Calculated properties

When the aqueous cleavage of the Ge-Si bond of GeH2(SiH3)-SiH3 (a cluster model of SiGe) by F⁻ (no further explicit waters, etchant at 1 mol/L, direct path with no adduct) is calculated with PBE0-D3(BJ)/SMD//B3LYP-D4 (remark: this method missed its lab check; rough, as its top isn't a saddle; with so few waters the barrier may be far off; ωB97M-V's barriers for Ge and SiGe are far above those from measured etch rates), the overall free-energy barrier ΔG‡ (25 °C, largest climb from the reactants or any earlier minimum) is 104.0 kJ mol⁻¹ and the log10 of the reaction rate per bond in 1/s from the Eyring equation at 25 °C with 1 M etchant is -5.4.

We ran ωB97M-V/C-PCM//B3LYP-D4 on the oxidation of the Ge–Ge bond in the germanium cluster model Ge(OH)$_{2}$F–GeH$_{3}$ by peracetic acid in aqueous solution (3 further explicit waters, etchant at 1 mol/L, a second alternative to the lowest path found, multistep oxidation) (remark: this method missed its lab check; probably too high, as this functional overestimates saddles with a long O-O bond; ωB97M-V's barriers for Ge and SiGe are far above those from measured etch rates) and found that its overall free-energy barrier ΔG‡ (25 °C, largest climb from the reactants or any earlier minimum) is 110.8 kJ mol⁻¹.

We ran PBE0-D3(BJ)/SMD//B3LYP-D4 on the oxidation of the Si-Si bond in the silicon cluster model SiH$_{2}$(OH)-SiH$_{3}$ by aqueous H$_{2}$O$_{2}$/NH$_{3}$ (3 extra explicit H2O, preassociated etchant at 1 mol/L, multistep oxidation) (remark: this method missed its lab check) and found that its overall free-energy barrier ΔG‡ (25 °C, largest climb from the reactants or any earlier minimum) is 44.8 kJ mol⁻¹ and its base-10 logarithm of the per-bond Eyring rate in s⁻¹ at 25 °C and a pre-associated etchant concentration of 1 mol L⁻¹ is 4.9.

We ran LC-ωPBE-D3(BJ)/SMD//B3LYP-D4 on the aqueous cleavage of the Si-O bond of Si(OH)-O at a bridgehead of the cage Si(OSiH2O)3SiH (a cluster model of SiO2) by water (helped by H3PO4) (1 M etchant, 3 more waters treated explicitly, associative channel, distinct from the lowest-lying path found) (remark: this method missed its lab check) and found that its overall free-energy barrier ΔG‡ (25 °C, largest climb from the reactants or any earlier minimum) is 82.1 kJ mol⁻¹.

We ran ωB97M-V/C-PCM//B3LYP-D4 on the reaction of ClO⁻ with SiF$_{2}$-Si in aqueous solution (Si-Si bond oxidation, (100)-like edge of a Si10 cage cluster capped with H) (3 additional explicit water molecules, 1 M etchant, single-step oxidation) (remark: this method missed its lab check; rough, as its top isn't a saddle; only the oxidant's O transfer was searched, and its Cl transfer may be much faster) and found that its overall free-energy barrier ΔG‡ (25 °C, largest climb from the reactants or any earlier minimum) is 38.3 kJ mol⁻¹ and its log10 of the reaction rate per bond in 1/s from the Eyring equation at 25 °C with 1 M etchant is 6.1.

We ran ωB97M-V/SMD//B3LYP-D4 on aqueous Si–Si hydrolysis of the silicon model cluster Si(SiH$_{3}$)(OH)$_{2}$–SiH$_{3}$ (cluster-continuum, 1 added explicit waters, pure H2O, addition–elimination via an adduct) (remark: this method missed its lab check) and found that its overall free-energy barrier ΔG‡ (25 °C, largest climb from the reactants or any earlier minimum) is 111.6 kJ mol⁻¹ and its log10 of the reaction rate per bond in 1/s from the Eyring equation for pure water at 25 °C is -6.8.

When the reaction of HF(aq) with the low-k SiOCH model cluster Si(OH)$_{3}$-CH$_{3}$ that cleaves the Si–C bond (1 further explicit water, etchant at 1 mol/L, an alternative to the lowest path found, dissociative path) is calculated with ωB97M-V/C-PCM//B3LYP-D4 (remark: this method missed its lab check; rough, as a constrained structure stands in for a saddle), the overall free-energy barrier ΔG‡ (25 °C, largest climb from the reactants or any earlier minimum) is 189.9 kJ mol⁻¹.

When the aqueous-phase hydrolysis of the Al-N linkage by water in the AlCl₂(H₂O)-NHAl(OH)₂(H₂O) cluster representing AlN (3 further explicit waters, in pure water, hydrolysis) is calculated with r2SCAN-D4/SMD//B3LYP-D4 (remark: this method missed its lab check; the metal has fewer neighbors than in many solids, so may react far more easily than its film; the metal may hold too few waters; ωB97M-V's barriers on metals are below measured ones; forms with a further bridge, which can be much lower, were left out), the overall free-energy barrier ΔG‡ (25 °C, largest climb from the reactants or any earlier minimum) is 57.6 kJ mol⁻¹ and the log10 of the reaction rate per bond in 1/s from the Eyring equation for pure water at 25 °C is 2.7.

When the aqueous cleavage of the Si-Ge bond of Si(OH)-Ge at a corner of a ten-atom cage cut from silicon and capped with H, as on a (111) face, with Si elsewhere (a cluster model of SiGe) by HF2⁻ (3 further explicit waters, etchant at 1 mol/L, an alternative to the lowest path found, associative path) is calculated with r2SCAN-D4/SMD//B3LYP-D4 (remark: this method missed its lab check; ωB97M-V's barriers for Ge and SiGe are far above those from measured etch rates), the overall free-energy barrier ΔG‡ (25 °C, largest climb from the reactants or any earlier minimum) is 51.0 kJ mol⁻¹.

When the Si-Si bond scission of the C-doped Si model cluster Si(OH)$_{3}$-SiH$_{2}$CH$_{3}$ by HF$_{2}$⁻ in water (with 3 extra explicit water molecules and 1 M etchant, via an associative route) is calculated with ωB97M-V/SMD//B3LYP-D4 (remark: this method missed its lab check), the overall free-energy barrier ΔG‡ (25 °C, largest climb from the reactants or any earlier minimum) is 84.8 kJ mol⁻¹, the log10 of the reaction rate per bond in 1/s from the Eyring equation at 25 °C with 1 M etchant is -2.1 and the dilute-limit log k at 25 °C (k = second-order Eyring rate constant per bond in M⁻¹ s⁻¹) is -2.1.

When Si-O cleavage by aqueous HF/HCl in a Si(OSiH$_{3}$)(OH)$_{2}$-OH cluster representing SiO$_{2}$ (3 additional explicit water molecules, 1 M preassociated etchant, alternative associative pathway, not the lowest path found) is calculated with r2SCAN-D4/SMD//B3LYP-D4 (remark: this method missed its lab check), the overall free-energy barrier ΔG‡ (25 °C, largest climb from the reactants or any earlier minimum) is 53.5 kJ mol⁻¹.

When Si–C bond cleavage in the SiC or SiCO cluster model Si(OH)$_{3}$-CH$_{2}$SiH$_{3}$ by HF in aqueous solution (6 additional explicit water molecules, 1 M etchant, dissociative pathway) is calculated with PBE0-D3(BJ)/SMD//B3LYP-D4 (remark: this method missed its lab check), the overall free-energy barrier ΔG‡ (25 °C, largest climb from the reactants or any earlier minimum) is 154.3 kJ mol⁻¹ and the log10 of the reaction rate per bond in 1/s from the Eyring equation at 25 °C with 1 M etchant is -14.2.

We ran ωB97M-V/SMD//B3LYP-D4 on the aqueous cleavage of the Si-O bond of Si(OH)2-O in the ring Si(OH)2O(SiH2O)3 (a cluster model of SiO2) by HF with HCl (associative mechanism, 3 additional explicit waters, preformed etchant complex at 1 mol/L) (remark: this method missed its lab check) and found that its overall free-energy barrier ΔG‡ (25 °C, largest climb from the reactants or any earlier minimum) is 53.7 kJ mol⁻¹ and its base-10 logarithm of the per-bond Eyring rate in s⁻¹ at 25 °C and a pre-associated etchant concentration of 1 mol L⁻¹ is 3.4.

We ran ωB97M-V/SMD//B3LYP-D4 on the aqueous cleavage of the Si-O bond of Si-OH at a corner of the cube Si8O12, whose other corners bear H (a cluster model of SiO2) by water (associative pathway in pure water, 3 extra explicit H2O) (remark: this method missed its lab check) and found that its overall free-energy barrier ΔG‡ (25 °C, largest climb from the reactants or any earlier minimum) is 97.5 kJ mol⁻¹ and its log10 of the reaction rate per bond in 1/s from the Eyring equation for pure water at 25 °C is -4.3.

We ran LC-ωPBE-D3(BJ)/SMD//B3LYP-D4 on the reaction in which HF, acting with H$_{3}$PO$_{4}$, splits the Si–O bond of Si(CH$_{3}$)(OH)$_{2}$–OSi(OH)$_{3}$ (a cluster model of a low-dielectric-constant organosilicate) in water (associative mechanism, 3 additional explicit waters, preformed etchant complex at 1 mol/L) (remark: this method missed its lab check) and found that its overall free-energy barrier ΔG‡ (25 °C, largest climb from the reactants or any earlier minimum) is 67.5 kJ mol⁻¹ and its base-10 logarithm of the per-bond Eyring rate in s⁻¹ at 25 °C and a pre-associated etchant concentration of 1 mol L⁻¹ is 1.0.

When aqueous Si–N bond cleavage in Si(OH)$_{3}$-NH$_{2}$ (Si3N4 cluster model) by H2O with the assistance of H$_{3}$PO$_{4}$ (with 3 extra explicit water molecules and 1 M etchant, via an associative route) is calculated with r2SCAN-D4/SMD//B3LYP-D4 (remark: this method missed its lab check; another of the molecules may react from a side branch more easily; ωB97M-V's Si-N barriers are far below those from measured etch rates), the overall free-energy barrier ΔG‡ (25 °C, largest climb from the reactants or any earlier minimum) is 35.4 kJ mol⁻¹ and the log10 of the reaction rate per bond in 1/s from the Eyring equation at 25 °C with 1 M etchant is 6.6.